Calculated properties

orthorhombic Sb2Se3 (No. 62), substitutional silicon impurity at the selenium site (Si_Se), substitutional on Wyckoff letter c (multiplicity 4), antimony coordination number 3, mean neighbour distance 2.87 Å
functional: r²SCAN+rVV10
Bader charge of the Si atom in charge state +4: 1.47 e
Bader charge of the Si atom in charge state +2: 0.82 e
Bader charge of the Si atom in charge state 0: 0.27 e
Bader charge of the Si atom in charge state -2: -0.21 e

GaAs, nitrogen-zinc pair (N_As–Zn_Ga), charge -1, atom: Zn with 1 N at 2.12 Å and 3 As at 2.51 Å, part of the defect
functional: r²SCAN ΔSCF
remark: such values missed their lab check, which had only other elements; one k-point can split like atoms by about 0.3 eV
ΔEB(Zn 2p) relative to Zn_Ga (q = -1): 0.20 eV
initial-state component of the Zn 2p XPS chemical shift, referenced to zinc substituting for gallium in the -1 charge state: -0.08 eV
core-hole screening contribution to the Zn 2p binding-energy shift with respect to substitutional Zn_Ga with charge -1: 0.28 eV

amorphous In-Ga mixed oxide with a molar In-to-Ga ratio of 1:2, In atom (bonded to 6 O at 2.15 to 2.28 Å), melt-quench model no. 4, without defects
functional: DFT-r2SCAN
remark: such values missed their lab check, which had only other elements; a learned potential made the glass
C_Q(¹¹⁵In): -109 MHz
η (EFG): 0.82

SiH2I2(ads) on clean Cu(100), associative (non-dissociative) adsorption at 0.99 nm⁻²
functional: r²SCAN+rVV10
remark: at best metastable, as a reacted form is lower in r2SCAN+rVV10
deformation energy of the surface: 0.08 eV
adsorbate preparation energy: 1.82 eV
interaction energy between the distorted adsorbate and distorted surface: -3.41 eV
Ec^nl contribution to E_ads: -0.55 eV
zero-point vibrational energy difference upon adsorption: -0.08 eV
highest adsorbate harmonic frequency: 1441 1/cm

Mo (No. 229), Cu_Mo–F_Mo pair (with F off-center), periodic simulation cell of 108 sites
functional: RPBE on rescaled r²SCAN geometries
remark: not checked against measurements; may include binding to the vacancy beside F; the interaction reaches far, so further shells and periodic images may matter; only an order of magnitude, with no vibrational entropy
base-10 logarithm of the mass-action constant for pair formation at 100 °C (dilute solution, concentrations per host atom): 7.5
base-10 logarithm of the mass-action constant for pair formation at 400 °C (dilute solution, concentrations per host atom): 4.4

bare Ta(110), intact adsorbed EtSH, coverage 0.81 per nm²
functional: r²SCAN on r²SCAN+rVV10 geometries
remark: at best metastable, as a reacted form is lower
work function of the adsorbate-covered surface: 4.04 eV

CH2C adsorbed on Al/Cu-terminated θ-CuAl2 (101) slab
functional: rev-vdW-DF2
remark: this method missed its lab check; the surface itself rearranges
formation energy relative to CH4(g) and H2(g): 2.82 eV

Si, tin-copper pair (Sn_Si–Cu_i), charge 0, spin 1/2, about C2v symmetry, nucleus: Si with 4 Si at 2.36 to 2.38 Å and 1 Cu at 2.77 Å, 2.77 Å from the atom with the most spin
functional: DFT-HSE06
remark: probably depends on the cell's size; the isotropic part lacks core polarization
²⁹Si A-tensor principal component of least magnitude: -27.5 MHz
²⁹Si hyperfine parameter A2 (principal values ordered by magnitude): -28.0 MHz
silicon-29 hyperfine interaction along the principal axis of strongest coupling: -28.8 MHz

the reaction Rh(C2H4)2(acac)* → Rh(CH3C(O)CHC(CH2)O)(C2H4)2* + H* on Rh(111) precovered with 10.2 Si per nm², 1.57 nm² cell, acac: acetylacetonate
functional: harmonic transition-state theory on RPBE//rev-vdW-DF2
remark: the surface itself rearranges; may be too fast, as any rise to the separated fragments isn't counted
reactive sticking coefficient at 300 °C (log10): -2.8

hydroxylated wurtzite ZnO(10-10), with 3.0 terminal OH, 3.0 bridging OH and 3.0 H2O per nm², Cl atom (in ClH2Si; bonded to Si) of the adsorbed product of the step O-H* + SiH2Cl2 → O-SiH2Cl* + HCl, coverage 0.75 per nm²
functional: r²SCAN ΔSCF on r²SCAN+rVV10 geometries
remark: not checked against measurements; the product may have lower forms
EB(Cl 2p3/2) − EB(Cl 2p3/2, Cl bonded to Si in SiH2Cl2 gas): -1.95 eV
Cl 2p3/2 CLS in the initial-state approximation, relative to Cl bonded to Si in isolated SiH2Cl2 molecules: -0.73 eV
final-state effect on the Cl 2p3/2 core-electron binding energy shift from Cl bonded to Si in gaseous SiH2Cl2: -1.22 eV

ferroelectric orthorhombic HfO2, lanthanum-vacancy pair (La_Hf–Va_O), charge 0, spin 1/2, on the O site with 3 Hf at a mean 2.10 Å, about C1 symmetry, nucleus: O with 4 Hf at 2.12 to 2.24 Å, 2.17 Å from the atom with the most spin
functional: DFT-HSE06
remark: the electron may be partly the host's own
¹⁷O principal hyperfine coupling constant (smallest in magnitude): -8.86 MHz
¹⁷O A-tensor eigenvalue of intermediate magnitude: -8.99 MHz
principal component of A(¹⁷O) with the largest absolute value: -12.4 MHz
core-polarisation term of the isotropic ¹⁷O HFCC: 0.64 MHz

hydroxylated m-ZrO2(-111) at a bridging OH coverage of 4.5 nm⁻², C atom (bonded to 2 H and 2 C) of intact adsorbed Si(nPr)Cl3, adsorbate coverage of 0.75 per nm²
functional: PBEsol ΔSCF on r²SCAN+rVV10 geometries
remark: its lab check passed, but had no case like this; partly dissociated, with a bond stretched by over 18%; at best metastable, as a reacted form is lower; a bond of the surface opens
C 1s binding energy (referenced to the vacuum level of the adsorbate-free surface, calibrated to one measured line): 289.27 eV

amorphous In-Ga-Zn oxide (In:Ga:Zn = 2:1:3), O atom (bonded to 2 In, 1 Ga and 1 Zn; to 1 In, 1 Ga and 1 Zn without the defect; 3.89 Å from the defect) at interstitial H (charge -1; as a hydroxyl; nearest metals Zn at 2.4 Å, Zn at 2.5 Å, Ga at 2.5 Å, In at 2.8 Å and Ga at 3.0 Å)
functional: HSE06 on r²SCAN geometries
remark: such values missed their lab check; a learned potential made the glass; metals trap two of the electrons, and in HSE06 such forms are almost never as stable as charge +1; includes a lasting rearrangement of the glass
oxygen-17 quadrupolar coupling C_Q: 2.54 MHz

oxidative-addition intermediate for RhCl3(g) + GeH4(g) → RhH(GeH3)Cl3(g), singlet spin state, old bonds retained alongside the new
functional: ωB97X-D3(BJ)
r(Ge–H) of the scissile bond: 1.63 Å
Mayer bond order of the Ge–H bond broken in the reaction: 0.52
r_Rh–Ge (bond formed during the reaction): 2.86 Å
rhodium-germanium bond order from Mayer analysis for the bond that the reaction forms: 0.27
r_Rh–H (bond formed during the reaction): 1.71 Å
rhodium-hydrogen bond order from Mayer analysis for the bond that the reaction forms: 0.41

CH3OH* → CH2OH* + H* on Ir(111) at a MeCp precoverage of 1.9 nm⁻², cell cross-section 1.61 nm^2
functional: r²SCAN+rVV10//rev-vdW-DF2
remark: the same calculation in rev-vdW-DF2 missed its lab check on clean surfaces' barriers; any barrier to entering the layer is left out
transition-state energy relative to the gas-phase reactant: 0.07 eV

amorphous In-Ga-Zn-O (In:Ga:Zn = 3:1:1), Zn atom (bonded to 4 O at 1.90 to 2.29 Å), melt-quench model no. 7, without defects
functional: HSE06 on r²SCAN geometries
remark: such values missed their lab check; a learned potential made the glass
nuclear quadrupole coupling constant C_Q of ⁶⁷Zn: 38.3 MHz

V_O + N near the interface of a-HfO2 on a-In2O3, 1.3 Å into the a-In2O3 from interface 1
functional: DFT-HSE06
remark: one site in one model; a nearby site is lower; a lower state of another sort isn't counted; a lower structure may be missing; the passivant doesn't stay bonded at the defect; includes a wider rearrangement of the stack; an unsure charge correction; not checked against measurements
defect passivation energy, N2 molecule reference, mid-gap Fermi level of amorphous In2O3 (negative = energy released): -0.93 eV
passivation reaction energy with NH3 as source and 3/2 H2 as by-product, EF at mid-gap of amorphous In2O3 (negative if exothermic): 0.18 eV

bulk Ga2O3 (C2/m), etch reaction 1/2 Ga2O3(s) + 3 HCl(g) + THF(g) → GaCl3(THF)(g) + 1.5 H2O(g)
functional: rev-vdW-DF2//r²SCAN+rVV10
remark: only r2SCAN+rVV10 has a lab check's verdict
ΔE_rxn per atom removed (overall reaction): -1.29 eV

one H2O molecule on free-standing monolayer h-BN with a 13-atom hole (the three rings about one B) whose 9 rim atoms each carry one H
functional: HSE06-D3(BJ) on r²SCAN+rVV10 geometries
remark: r2SCAN+rVV10 missed its lab check on the few such cases measured; partly strain, at r2SCAN+rVV10's lattice constant
energy barrier Eb for crossing the membrane from the physisorption well: 0.039 eV

NiAl (No. 221), random substitution of aluminum by magnesium, Al-site fraction 50%, overall site fraction 25.0/100
functional: DFT-PBEsol
rms displacement u_rms of atoms from their lattice sites: 0.10 Å
largest principal strain against the equal-volume perfect lattice in any cell, good to 2 points: 0.6 %

B at the coincidence interface of Cu(111) with Ti-terminated TiN(111), one solute atom per 0.66 nm², matched at 4:3 surface cells, rotated by 30°, TiN strained by -2.4% and -2.4%
functional: DFT-r2SCAN
remark: this method missed its lab check; an idealized interface, with no sites tried inside the TiN; the conductor would break within itself first
Rice-Wang strengthening energy per solute atom (positive = strengthening, negative = embrittling), solute remaining on the Cu surface: 1.02 eV
areal change in interface separation energy caused by the solute, solute left on the Cu surface: 0.25 J/m2

gaseous PHEt, name: ethylhydridophosphorus
functional: binary-encounter-Bethe (BEB) theory on G0W0 levels//ωB97X-D3(BJ)
remark: not checked against measurements
k_ion (Maxwellian electrons, kBT = 2 eV): 3.6e-16 m³/s
k_ion (Maxwellian electrons, kBT = 3 eV): 2.7e-15 m³/s
k_ion (Maxwellian electrons, kBT = 5 eV): 1.6e-14 m³/s
k_ion (Maxwellian electrons, kBT = 10 eV): 7.9e-14 m³/s

beta-Si3N4, silicon-titanium pair (Si_N–Ti_Si), ground-state configuration in each charge state
functional: DFT-HSE06
remark: the supercell may bias an open shell's anisotropy; not checked against measurements
(+1/0) charge transition level above the VBM at -1.5% hydrostatic volume change: 2.230 eV
(+1/0) charge transition level above the VBM at +1.5% hydrostatic volume change: 2.856 eV
(+1/0) charge transition level above the VBM at +2% biaxial strain in the (001) plane: 3.115 eV
CTL (+1/0) from the valence band edge at -1% strain, [100] uniaxial loading, most favourable orientation: 2.552 eV
CTL (+1/0) from the valence band edge at +1% strain, [100] uniaxial loading, most favourable orientation: 2.740 eV

Ru2Al3 (No. 139), substitutional yttrium impurity at the aluminum site (Y_Al), lowest-energy inequivalent site, rich limits bounded by the elemental phases or spontaneous vacancy formation, competing compounds not considered
functional: RPBE on r²SCAN geometries
remark: not checked against measurements
heat of solution of bulk yttrium at the Ru-rich limit: 0.26 eV
heat of solution of bulk yttrium at the Al-rich limit: 1.38 eV